Calculated properties

We ran rev-vdW-DF2 on the transition state for C diffusion into Al/Rh-terminated RhAl(110) (1.3 C atoms/nm², between its most stable site on the surface and that up to 2.15 Å deep) and found that its ν⊥(C) (lower of two modes perpendicular to the path, fixed host) is 496 1/cm and its higher frequency of the two C modes orthogonal to the reaction coordinate in a rigid host is 678 1/cm.
We ran DD-PBE0 on fluorine interstitial (F_i) in a-In-Ga-Zn-O with In:Ga:Zn = 5:1:3 (Fermi level at the conduction band minimum, against ½F2) (remark: a learned potential made the glass; not checked against measurements) and found that its standard deviation of the site-dependent formation energy for the charge state q = -1 is 0.29 eV.
When Si-O cleavage by aqueous HF/HCl in a SiF3-OSiH3 cluster representing SiO2 (3 further explicit waters, etchant at 1 mol/L, its parts already together, associative path) is calculated with ωB97M-V/C-PCM//B3LYP-D4 (remark: this method missed its lab check; the change with temperature is unreliable), the log10 of the pseudo-first-order Eyring rate constant per bond in s⁻¹ at 80 °C and 1 mol/L preassociated etchant is 2.1.
We ran rev-vdW-DF2 on the band of the symmetric Si-H stretch of SiH3 bonded to Ge (one mode per cell) at the reacting site after the step SiH4(g) → SiH3* + H* (at two bonded surface atoms (bare Ge and bare Ge)) on otherwise H-passivated (110) surface of Ge (1.4 nm² cell) (remark: not checked against measurements; the product may have lower forms) and found that its IR intensity per cell with the field normal to the surface is 31 km/mol.
When Ru(0001) with adsorbed CH3CHCHC is calculated with rev-vdW-DF2 (remark: this method missed its lab check), the formation energy relative to CH4(g) and H2(g) is 2.67 eV.
We ran PBE0-D3(BJ)/SMD//B3LYP-D4 with 12 explicit outer waters on the aqueous-phase deprotonation step [In(OH)3(H2O)3] → [In(OH)4(H2O)]⁻ + H2O + H⁺ (remark: the same calculation in ωB97M-V/SMD missed its lab check; the method's mean absolute error on like measurements is 2.2 log units) and found that its pK_a at 25 °C is 10.4.
We ran DFT-HSE06 on As on O's site in monoclinic HfO2 (P21/c) (charge +2, spin 1/2, on the O site with 3 Hf at a mean 2.08 Å, about C1 symmetry, nucleus: O with 4 Hf at 2.13 to 2.28 Å, 2.79 Å from the atom with the most spin) (remark: this charge is never the stable one) and found that its ¹⁷O Fermi contact term is -19.7 MHz, its anisotropic part b of the ¹⁷O hyperfine interaction (A∥ = a_iso + 2b) is -6.24 MHz, its nuclear quadrupole coupling constant of ¹⁷O is 0.67 MHz, its η is 0.66, its Voronoi spin population of the atom is 0.046 electrons and its s contribution to the site's PAW-sphere spin magnetisation is 0.002 electrons.
We ran rev-vdW-DF2//r2SCAN+rVV10 on EtSH adsorbed on fluorinated β-Ga2O3(010), with 2.9 terminal F and 8.7 bridging F per nm² (coverage 0.73 per nm², intact) (remark: not checked against measurements; the surface is metastable, as it has a lower form; a bond of the surface opens) and found that its Ead (negative values indicate attraction to the surface) is -1.53 eV.
We ran r2SCAN+rVV10 on wurtzite Al0.75Sc0.25N doped with 50% Ga on the cation sites (stress-free, one quasi-random Ga24Sc12Al12N48 cell) and found that its Q_Bader(Ga), mean is 1.65 e, its Q_Bader(Al), mean is 2.49 e, its Q_Bader(Sc), mean is 1.89 e and its Q_Bader(N), mean is -1.92 e.
We ran DFT-r2SCAN on an In atom (bonded to 6 O at 2.08 to 2.33 Å) in amorphous indium gallium oxide with an atomic In:Ga ratio of 1:1 (defect-free, quenched sample 4) (remark: such values missed their lab check, which had only other elements; a learned potential made the glass) and found that its ¹¹⁵In quadrupolar coupling constant C_Q is -166 MHz and its quadrupole asymmetry parameter η is 0.76.
We ran r2SCAN on r2SCAN+rVV10 geometries on one Cl2 molecule in organosilicate glass (SiCOH) with one methyl group to three Si (modelled as Si30C10O55H30) (remark: not checked against measurements; the glass is a bond-switching model) and found that its ΔE_sol (free gas → lowest-energy site, negative if exothermic, median over 5 cells) is -0.17 eV.
When the reactant complex of the gas-phase protolysis MoO2Br2 + (CH3)2NNH2 → MoO2(CH3N(CH3)NH)Br + HBr (singlet) is calculated with ωB97X-D3(BJ), the d(Mo–Br) for the bond broken by the reaction is 2.49 Å, the MBO of the Mo–Br bond that breaks in the reaction is 0.90, the d(H–N) for the bond broken by the reaction is 1.02 Å, the MBO of the H–N bond that breaks in the reaction is 0.97, the Mo–N distance (bond formed in the reaction) is 2.32 Å and the Mayer bond order of the new Mo–N bond made by the reaction is 0.48.
We ran LAK on Re3P4 (rhenium phosphide) (C2/m) (r2SCAN structure, axes b < c < a) and found that its product of bulk resistivity and electron mean free path ρ0λ (constant λ, conductivity averaged over directions) is 19.3 ×10⁻¹⁶ Ω m².
When the gas-phase dissociative ionization e⁻ + ZnMeI → ZnMe⁺ + I + 2 e⁻ is calculated with B2GP-PLYP-D3(BJ)//ωB97X-D3(BJ) (remark: not checked against measurements), the minimum energy thermochemically required for the reaction at 0 K is 10.69 eV.
When the reactant complex of the gas-phase ligand exchange Nb((CH3)3CN)(N(CH3)2)3 + Al(CH3)3 → Nb((CH3)3CN)(N(CH3)2)2(CH3) + Al(N(CH3)2)(CH3)2 (singlet) is calculated with ωB97X-D3(BJ), the entropy change from the isolated reactants at 298 K and 1 bar is -198.6 J/(mol K) and the total Hirshfeld charge of the reactant 1 fragment is 0.35 e.
We ran DFT-r2SCAN on a carbon interstitial defect (C(i)) in intermetallic Al3Sc (Pm-3m) (most stable site, C next to 4 Al and 2 Sc) and found that its C vibrational energy ħω (lowest of three modes, frozen host lattice) is 74 meV, its C LVM energy (middle of 3 modes, fixed host) is 74 meV and its energy of the highest of the three local vibrational modes of C in a frozen host lattice is 74 meV.
When benzoic acid adsorbed on bare W(110) slab (1.13 nm² cell) is calculated with transition-state theory on rev-vdW-DF2//r2SCAN+rVV10 (remark: this method missed its lab check on desorption), the Arrhenius activation energy of molecular desorption at 250 °C is 3.83 eV, the log10 of the molecular desorption rate constant in s⁻¹ at 150 °C is -25.4, the log10 of the molecular desorption rate constant in s⁻¹ at 250 °C is -16.7, the log10 of the molecular desorption rate constant in s⁻¹ at 350 °C is -10.8 and the log10 of the molecular desorption rate constant in s⁻¹ at 450 °C is -6.5.
We ran a collision-limit estimate on ωB97M(2)//PBE0-D3(BJ) on the gas-phase reaction [BeMe2]2 → 2 BeMe2 (remark: not checked against measurements) and found that its log10 of an upper bound on the high-pressure rate constant in s⁻¹ at 200 °C is 10.8, its log10 of an upper bound on the high-pressure rate constant in s⁻¹ at 300 °C is 11.9 and its log10 of an upper bound on the high-pressure rate constant in s⁻¹ at 400 °C is 12.7.
When a fluorine substitutional on oxygen (F(O)) in alpha-Al2O3 (R-3c) (charge -1, F relaxed off the site, like an interstitial beside a vacancy, no free-carrier scattering, 1e20 defects/cm³) is calculated with HSE06 (partly with r2SCAN force constants) + T-matrix and Boltzmann transport (remark: the same calculation in r2SCAN missed its lab check on dopants that give free carriers; the defect's scattering is probably a little low), the average phonon-defect scattering rate at 2 THz due to force-constant changes only is 16 ns⁻¹, the average phonon-defect scattering rate at 3 THz due to force-constant changes only is 340 ns⁻¹, the average phonon-defect scattering rate at 4 THz due to force-constant changes only is 91 ns⁻¹, the average phonon-defect scattering rate at 6 THz due to force-constant changes only is 180 ns⁻¹, the average phonon-defect scattering rate at 8 THz due to force-constant changes only is 150 ns⁻¹ and the average phonon-defect scattering rate at 12 THz due to force-constant changes only is 170 ns⁻¹.
When the reaction Si-O + H2O → Si-OH + H-O of one molecule with one Si-O bond in phosphosilicate glass (P/Si molar ratio 0.125, simulated as Si32P4O74) (at one 1.63 Å bond picked for a low transition state, with the attacked Si bonded to 4 O, and the leaving O to 2 Si at an angle of 126° to the bond) is calculated with transition-state theory on r2SCAN+rVV10 (remark: not checked against measurements; the glass is a bond-switching model; no tunnelling or back reaction), the log10 of the pre-exponential factor in s⁻¹ at 900 °C, including the zero-point contribution is 10.5.
When a C atom (bonded to 3 H and Pt; one of 3 alike) of intact adsorbed Pt(MeCp)Me3 on pristine surface of amorphous InGaZnO4 (coverage 0.86 per nm²) is calculated with r2SCAN ΔSCF on r2SCAN+rVV10 geometries (remark: its lab check passed, but had no case like this; one small patch, and a learned potential made the glass), the C 1s binding energy (referenced to the vacuum level of the adsorbate-free surface, calibrated to one measured line) is 290.00 eV.
We ran HSE06 ΔSCF on an O atom (bonded to 2 Si at 1.65 to 1.66 Å with an angle of 148°; 3.7 Å from the defect's centre; 0.2 Å into the Si0.75Ge0.25 from the interface) at interstitial H (charge -1; 3.4 Å into the Si0.75Ge0.25 from the interface) in a stack of SiO2/strained-Si0.75Ge0.25(001) (in-plane lattice constant of Si) (remark: atoms' shifts narrowly missed their lab check; one small model of the interface; the alloy is an ordered stand-in; includes this model's interface dipole) and found that its core-level shift (CLS) of O 1s from its mean binding energy inside the pristine (defect-free) amorphous SiO2 is -1.57 eV.
We ran PBE0-D3(BJ)/SMD//B3LYP-D4 on the formation of Al(OH)2(OOH)(H2O) and Al(OH)3(H2O) from H2O2 and Al(OH)2(OAl(OH)2(H2O))(H2O) in aqueous solution (undissociated molecules at 1 mol/L in pure water, no explicit solvent) (remark: checked against only a few measurements) and found that its ΔG at 25 °C is 59.3 kJ/mol.
When the gas-phase dissociation Co(CO)4 → Co(CO)3 + CO is calculated with B2GP-PLYP-D3(BJ)//ωB97X-D3(BJ) (remark: not checked against measurements; spin-contaminated), the 0 K bond dissociation energy is 1.75 eV.